| Formula | Symmetry | System | Method | Largest displacement of a host atom [Å] |
|---|---|---|---|---|
| WMoSe₂Te₂ | #156 | neutral point defect Liᵢ, cell size N_atoms = 24 | PBE+D3(BJ) | 0.092 |